compound  space group  case  functional  remark  result
Ru₃CN₂  Amm2  -  PBEsol  -  volume per atom 10.3 Å³ per atom
W₇Ag  C2/m  -  PBEsol  -  D(E) averaged from about 0.2 eV below to about 0.2 eV above EF 0.501 states/eV per atom; G_Hill 118.3 GPa; E_VRH 313.2 GPa; νH 0.323; polycrystalline longitudinal elastic wave velocity vl 4.973 km/s; S-wave velocity of the polycrystalline material 2.541 km/s
BaCu₃O₄  Cmmm  -  r2SCAN  -  calculated bandgap 0.48 eV
Y₂PdZnO₆  R3̄  -  PBEsol  without LO-TO splitting  highest Γ-point phonon frequency 627 cm-1
CdScS2  R-3m  on the lattice of MgScS2  r2SCAN  -  mean NN distance 2.585 angstrom; mean bond length between the Cd site and its 6 nearest neighbours 2.651 angstrom
TaIr5  Cmmm  +0.75% biaxial strain in the (001) plane  SevenNet-0 (machine-learned potential)  without LO-TO splitting  highest Γ-point phonon frequency 150 cm-1
ScAl₂CNO  R3̄m  uniaxially strained by -1.5% along [112̄0]  r2SCAN  -  lattice constant a 3.222 angstrom; c lattice constant 44.57 angstrom; crystallographic density Dx 3.537 g/cm^3; mean NN distance 1.963 angstrom; shortest O–X distance (X in the first shell) 1.860 angstrom; distance from oxygen to the furthest atom in its first coordination sphere 1.860 angstrom
InAl4AsSb4  R3m  -  HSE06  -  calculated Eg^dir 0.541 eV
AuInS₄  C2/m  -  PBEsol  -  mean bond length between the S site and its 6 nearest neighbours 2.820 angstrom
SrCa₂P₂  P3̄m1  -  PET-OMAD-S (machine-learned potential)  -  C44 34.84 GPa; νH 0.264; polycrystalline longitudinal elastic wave velocity vl 5.108 km/s; S-wave velocity of the polycrystalline material 2.892 km/s; θD^el 316.6 K
PbGe2SeTe2  P3m1  -  LDA  -  incompressibility 44 GPa
Ba₂Te₂SeS  P1  -  r2SCAN  without LO-TO splitting  highest Γ-point phonon frequency 287 cm-1
BaTe  P63/mmc  -  PBEsol  -  wavenumber of the lowest-lying optical phonon at the Brillouin zone centre (negative if imaginary) 68.01 cm-1; directionally averaged lattice thermal conductivity κL at room temperature 3.918 W/mK; κ_lat ⊥ c at room temperature 3.227 W/mK; phonon thermal conductivity along the c-axis at room temperature 5.300 W/mK; κl,avg (300 K, no isotope scattering) 3.978 W/mK
Zr2PtS2Se4  P3m1  -  r2SCAN+rVV10  -  electron effective mass 0.57 m_e
Fe2P-type CoNiP  -  -  PBEsol  -  volume per atom 10.4 Å³ per atom
As₂SSe₂  R3̄m  -  rVV10  -  C33 46.07 GPa; C44 19.45 GPa; νH 0.242